First-principles data

BaBiPd (space group No. 194); r2SCAN+rVV10; enthalpy of formation: -0.84 eV per atom